Calculated properties

| Compound | Space group | Method | Result |
|---|---|---|---|
| K2AgCuTe2 | P-6m2 | AM05 | hole eff. mass (directional harmonic avg.) 0.167 m₀; Hill-averaged shear modulus GH 18.67 GPa; VRH-averaged elastic modulus E 46.78 GPa; C11 90.71 GPa; C12 40.14 GPa |
| 2H-VTe2 | P63/mmc | r2SCAN+D3(BJ) | DOS near EF (about ±0.2 eV) 0.155 states/eV per atom; spin polarization P close to the Fermi level 63.94 %; maximum site-projected spin moment 1.263 μB |